At the transition-state theory on optB88-vdW//r2SCAN+rVV10 level, ZrCl4 adsorbed on a full inhibitor layer of butanethiol (bound by BuSH + OH* → C4H9S* + H2O; 3.3 per nm²), less one molecule per cell, on a-HfO2 with a surface OH coverage of 6.7 per nm² (1.19 nm² surface unit cell) (remark: not checked against measurements; one patch of a glass that a learned potential made; with estimated vibrations) shows a kB T² d ln k_des/dT for molecular desorption at 250 °C of 1.71 eV, a 150 °C rate constant for desorption as the intact molecule, as log10(k/s⁻¹) of -1.3, a 250 °C rate constant for desorption as the intact molecule, as log10(k/s⁻¹) of 2.6 and a 350 °C rate constant for desorption as the intact molecule, as log10(k/s⁻¹) of 5.2.
According to transition-state theory on r2SCAN+rVV10, RuO4 adsorbed on a full inhibitor layer of 1-octanethiol (bound by OctSH → C8H17S* + ½ H2; 5.7 per nm²), less one molecule per cell, on Ru(0001) (clean surface) (1.57 nm² surface unit cell) (remark: not checked against measurements; the reference layer relaxed to a lower form; with estimated vibrations) has a kB T² d ln k_des/dT for molecular desorption at 250 °C of 4.18 eV, a log10 of the frequency factor for molecular desorption in s⁻¹ at 250 °C of 17.7, a 150 °C rate constant for desorption as the intact molecule, as log10(k/s⁻¹) of -32.1, a 250 °C rate constant for desorption as the intact molecule, as log10(k/s⁻¹) of -22.5 and a 350 °C rate constant for desorption as the intact molecule, as log10(k/s⁻¹) of -16.1.
According to transition-state theory on r2SCAN+rVV10, tricarbonyl(cycloheptatriene)molybdenum adsorbed on a full inhibitor layer of 3-hexyne (bound by hexyne → C6H9* + ½ H2; 2.8 per nm²), less one molecule per cell, on bare TiN(100) (1.78 nm² cell) (remark: not checked against measurements; its electronic state is in doubt; with estimated vibrations) has a kB T² d ln k_des/dT for molecular desorption at 250 °C of 1.34 eV, a log10 of the frequency factor for molecular desorption in s⁻¹ at 250 °C of 20.2, a 150 °C rate constant for desorption as the intact molecule, as log10(k/s⁻¹) of 4.3, a 250 °C rate constant for desorption as the intact molecule, as log10(k/s⁻¹) of 7.3 and a 350 °C rate constant for desorption as the intact molecule, as log10(k/s⁻¹) of 9.4.
At the transition-state theory on rev-vdW-DF2//r2SCAN+rVV10 level, H2O adsorbed on a full inhibitor layer of acetylacetone (enol) (bound by Hacac + OH* → C5H7O2* + H2O; 2.5 per nm²) on model ruthenium native oxide, disordered RuO2 on Ru(0001), OH density 3.8 per nm² (1.57 nm² surface unit cell) (remark: r2SCAN+rVV10 missed its lab check on layers' densities and losses; its electronic state is in doubt; one patch of a glass that a learned potential made) shows a kB T² d ln k_des/dT for molecular desorption at 250 °C of 0.91 eV, a 150 °C rate constant for desorption as the intact molecule, as log10(k/s⁻¹) of 6.2, a 250 °C rate constant for desorption as the intact molecule, as log10(k/s⁻¹) of 8.3, a 350 °C rate constant for desorption as the intact molecule, as log10(k/s⁻¹) of 9.7 and a 450 °C rate constant for desorption as the intact molecule, as log10(k/s⁻¹) of 10.7.
At the transition-state theory on ωB97M-V//r2SCAN+rVV10 level, tricarbonyl(trimethylenemethane)ruthenium adsorbed on a full inhibitor layer of benzoic acid (bound by PhCOOH + OH* → C7H5O2* + H2O; 3.4 per nm²), less one molecule per cell, on a-SiO2 with a surface OH coverage of 4.1 per nm² (1.45 nm² surface unit cell) (remark: not checked against measurements; one patch of a glass that a learned potential made; the slab has a lower form; with estimated vibrations) shows a kB T² d ln k_des/dT for molecular desorption at 250 °C of 0.78 eV, a 150 °C rate constant for desorption as the intact molecule, as log10(k/s⁻¹) of 8.3, a 250 °C rate constant for desorption as the intact molecule, as log10(k/s⁻¹) of 10.1 and a 350 °C rate constant for desorption as the intact molecule, as log10(k/s⁻¹) of 11.2.
According to transition-state theory on rev-vdW-DF2//r2SCAN+rVV10, MoO2Cl2 adsorbed on a full inhibitor layer of (dimethylamino)trimethylsilane (bound by SiMe3(NMe2) → SiC3H9* + C2H6N*; 1.1 per nm²), less one molecule per cell, on (110)-oriented Mo with a (2×1) superstructure of O in threefold hollows (one O per two surface Mo atoms) (1.82 nm² surface unit cell) (remark: not checked against measurements; with estimated vibrations) has a kB T² d ln k_des/dT for molecular desorption at 400 °C of 2.16 eV, a 250 °C rate constant for desorption as the intact molecule, as log10(k/s⁻¹) of -3.0, a 400 °C rate constant for desorption as the intact molecule, as log10(k/s⁻¹) of 1.7 and a 550 °C rate constant for desorption as the intact molecule, as log10(k/s⁻¹) of 4.6.
At the transition-state theory on r2SCAN+rVV10 level, tricarbonyl(trimethylenemethane)ruthenium adsorbed on a full inhibitor layer of pyridine (bound by pyridine → C5H4N* + H*; 2.0 per nm²) on a-MoO3 with 4.1 OH/nm² (Mo native oxide model) (1.46 nm² surface unit cell) (remark: not checked against measurements; a structure isn't fully relaxed; one patch of a glass that a learned potential made; with estimated vibrations) shows a kB T² d ln k_des/dT for molecular desorption at 250 °C of 0.77 eV, a log10 of the frequency factor for molecular desorption in s⁻¹ at 250 °C of 17.6, a 150 °C rate constant for desorption as the intact molecule, as log10(k/s⁻¹) of 8.3, a 250 °C rate constant for desorption as the intact molecule, as log10(k/s⁻¹) of 10.1 and a 350 °C rate constant for desorption as the intact molecule, as log10(k/s⁻¹) of 11.3.
At the transition-state theory on optB88-vdW//r2SCAN+rVV10 level, tetrakis(dimethylamido)hafnium adsorbed on a full inhibitor layer of benzenethiol (bound by PhSH → C6H5S* + ½ H2; 2.0 per nm²), less one molecule per cell, on W(110) (clean surface) (1.48 nm² surface unit cell) (remark: not checked against measurements; with estimated vibrations) shows a kB T² d ln k_des/dT for molecular desorption at 250 °C of 2.03 eV, a 150 °C rate constant for desorption as the intact molecule, as log10(k/s⁻¹) of -0.5, a 250 °C rate constant for desorption as the intact molecule, as log10(k/s⁻¹) of 4.1 and a 350 °C rate constant for desorption as the intact molecule, as log10(k/s⁻¹) of 7.2.
According to transition-state theory on r2SCAN+rVV10, bis(tert-butylimido)bis(dimethylamido)molybdenum adsorbed on Co(0001) (clean surface) (1.47 nm² surface unit cell) has a kB T² d ln k_des/dT for molecular desorption at 250 °C of 2.80 eV, a log10 of the frequency factor for molecular desorption in s⁻¹ at 250 °C of 23.2, a 150 °C rate constant for desorption as the intact molecule, as log10(k/s⁻¹) of -10.2, a 250 °C rate constant for desorption as the intact molecule, as log10(k/s⁻¹) of -3.8, a 350 °C rate constant for desorption as the intact molecule, as log10(k/s⁻¹) of 0.5 and a 450 °C rate constant for desorption as the intact molecule, as log10(k/s⁻¹) of 3.6.
According to transition-state theory on rev-vdW-DF2//r2SCAN+rVV10, bis(ethylcyclopentadienyl)ruthenium adsorbed on a full inhibitor layer of aniline (bound by aniline → C6H6N* + ½ H2; 3.0 per nm²) on bare Rh(111) (0.99 nm² cell) (remark: not checked against measurements; crowded by its periodic images; its electronic state is in doubt; r2SCAN+rVV10's magnetism here may be an artefact; with estimated vibrations) has a kB T² d ln k_des/dT for molecular desorption at 250 °C of 0.95 eV, a 150 °C rate constant for desorption as the intact molecule, as log10(k/s⁻¹) of 6.9, a 250 °C rate constant for desorption as the intact molecule, as log10(k/s⁻¹) of 9.1 and a 350 °C rate constant for desorption as the intact molecule, as log10(k/s⁻¹) of 10.5.
At the transition-state theory on rev-vdW-DF2//r2SCAN+rVV10 level, MoCl5 adsorbed on a full inhibitor layer of butanethiol (bound by BuSH → C4H9S* + H*; 3.6 per nm²) on clean CoSi2(111) whose top three atomic planes are Si, Co and Si, in that order (1.10 nm² surface unit cell) (remark: not checked against measurements; each molecule is taken to wait as the bound ion; the adsorbed precursor is ionized, so this holds only at about one per cell; with estimated vibrations) shows a kB T² d ln k_des/dT for molecular desorption at 400 °C of 1.35 eV, a 250 °C rate constant for desorption as the intact molecule, as log10(k/s⁻¹) of 3.8, a 400 °C rate constant for desorption as the intact molecule, as log10(k/s⁻¹) of 6.7 and a 550 °C rate constant for desorption as the intact molecule, as log10(k/s⁻¹) of 8.6.
At the transition-state theory on optB88-vdW//r2SCAN+rVV10 level, MoO2Cl2 adsorbed on a full inhibitor layer of (dimethylamino)trimethylsilane (bound by SiMe3(NMe2) + H* → SiC3H9* + C2H7N; 2.3 per nm²), less one molecule per cell, on rutile SnO2(110) bearing 4.7 on-top (terminal) OH and 4.7 bridging OH per square nanometre (1.29 nm² surface unit cell) (remark: not checked against measurements; sensitive to the slab's thickness; with estimated vibrations) shows a kB T² d ln k_des/dT for molecular desorption at 400 °C of 0.82 eV, a 250 °C rate constant for desorption as the intact molecule, as log10(k/s⁻¹) of 9.5, a 400 °C rate constant for desorption as the intact molecule, as log10(k/s⁻¹) of 11.3 and a 550 °C rate constant for desorption as the intact molecule, as log10(k/s⁻¹) of 12.4.